First-principles data

compound	symmetry	case	method	remark	result
Sb6Se4Te5	C2/m	two-dimensional (2D) nanosheet, N = 2 layers	r2SCAN+D3(BJ)	-	E_vac − E_CBM 4.6 eV
LiPrGe	P-62m	-	MS0	-	largest single-site spin moment (m_max) 1.939 μ_B
ordered In0.375Ga0.625P0.625As0.375	Pmm2	neutral arsenic vacancy (next to 2 Ga and 2 In), 32 atoms per supercell	r2SCAN+D3(BJ)	doubtful	total magnetization of the cell 0.333 μ_B; largest single-site spin moment (m_max) 0.034 μ_B
(1 1 0) PbRhZrLi surface	F-43m	13.7 Å thick film	HSE06	-	calculated E_gap 0.3 eV
TaY3O7	P-1	fluorine atom occupying an oxygen lattice site (site 4 of 7), 1 in every 28 substituted	PBEsol	-	total magnetization of the cell 1 μ_B; largest single-site spin moment (m_max) 0.157 μ_B
RuAl5	I4/mcm	-	r²SCAN	-	electronic density of states near the Fermi level (within about 0.4 eV) 0.423 states/eV per atom
AgTi3S6	P-31c	-	PBEsol	-	electronic density of states near the Fermi level (within about 0.4 eV) 0.410 states/eV per atom
Pt12Cr3V	Im-3m	-	LDA	-	bulk modulus B_0 289 GPa
Zn3SSe2	Cc	(010) surface, 11.8 Å film	HSE06	-	calculated smallest direct gap 2.903 eV
ordered Sc0.375Ga0.125Al0.5N	Cm	-	DD-r2SCANH	-	calculated maximum gap around the Fermi energy 4.988 eV; calculated ε(lowest unoccupied) − ε(highest occupied) 4.988 eV
Fe5Ni6Cu	Cmmm	-	PBEsol	-	bulk modulus B_0 208 GPa
AlZnTi2	P4/mmm	neutral carbon interstitial, 32 atoms per supercell	r²SCAN	doubtful: the average over energy may be far from the value at the Fermi level itself, and can even change the other way	electronic density of states near the Fermi level (within about 0.4 eV) 0.802 states/eV per atom